First-principles data

Q: What does r²SCAN give for HNaO (space group Imm2, #44)?
A: The optical dielectric constant is 2.28, the frequency of the softest optical mode at the Brillouin-zone center is 141 cm^-1, the highest phonon frequency at Γ with the non-analytical term correction is 3750 cm^-1 and the mean wavenumber of the polar vibrational modes is 172 cm^-1.

Q: What does r²SCAN give for Cl$_{2}$HgLi$_{2}$O (space group Cmc2$_{1}$, #36)?
A: The optical dielectric constant is 3.15.

Q: What does r²SCAN give for KGe5As5P2 (space group Pmc21)?
A: The optical dielectric constant is 7.73.

Task: estimate the HSE result for K$_{2}$MgO$_{6}$Se$_{2}$ (space group R-3m, #166).
Answer: optical dielectric constant 2.75, frequency of the softest optical mode at the Brillouin-zone center 65 cm^-1 and highest phonon frequency at Γ with the non-analytical term correction 862 cm^-1

Q: What does r²SCAN give for β-NaFeO2-type CdGeN$_{2}$?
A: The optical dielectric constant is 6.11, the frequency of the softest optical mode at the Brillouin-zone center is 89 cm^-1 and the highest phonon frequency at Γ with the non-analytical term correction is 826 cm^-1.

Q: What does r²SCAN give for C$_{3}$Lu$_{2}$N$_{6}$ (space group C2/m, #12)?
A: The optical dielectric constant is 3.60, the frequency of the softest optical mode at the Brillouin-zone center is 94 cm^-1 and the highest phonon frequency at Γ with the non-analytical term correction is 2268 cm^-1.

Q: What does r²SCAN give for CsHfF5 (space group Pnma)?
A: The optical dielectric constant is 2.10, the frequency of the softest optical mode at the Brillouin-zone center is -45 cm^-1 and the highest phonon frequency at Γ with the non-analytical term correction is 642 cm^-1.

Q: What does GGA-PBEsol give for O$_{3}$PbSn (space group R3c, #161)?
A: The optical dielectric constant is 6.17, the frequency of the softest optical mode at the Brillouin-zone center is 63 cm^-1, the highest phonon frequency at Γ with the non-analytical term correction is 708 cm^-1 and the width of the negative-permittivity region between 30 and 330 cm⁻¹ is 123 cm^-1.

Q: What does r²SCAN give for LiSSe$_{6}$SiY$_{3}$ (space group P2$_{1}$, #4)?
A: The optical dielectric constant is 7.46.

Q: What does r²SCAN give for Cs$_{2}$F$_{6}$KLa (space group Fm-3m, #225)?
A: The optical dielectric constant is 2.13, the frequency of the softest optical mode at the Brillouin-zone center is -74 cm^-1 and the highest phonon frequency at Γ with the non-analytical term correction is 468 cm^-1.

Q: What does r²SCAN give for Na$_{4}$O$_{8}$Sn$_{3}$ (space group P4$_{1}$32, #213)?
A: The optical dielectric constant is 3.14, the wavenumber of the softest optical phonon is 78 cm^-1, the highest phonon frequency at Γ with the non-analytical term correction is 624 cm^-1 and the frequency of Na vibrating in phase with its periodic images is 221 cm^-1.

Task: estimate the r²SCAN result for parapierrotite (S$_{8}$Sb$_{5}$Tl).
Answer: optical dielectric constant 9.48